DFT results

Calculations on Y2ScInAlN5 (Imm2) with r2SCAN meta-GGA yield a mean distance from Y to its 6 nearest neighbours of 2.361 Å.
With DFT-LDA, we obtain for Y2ScIn3AlGaN8 (Cm) a mean distance from Y to its 6 nearest neighbours of 2.323 Å and a mean distance from Sc to its 6 nearest neighbours of 2.266 Å.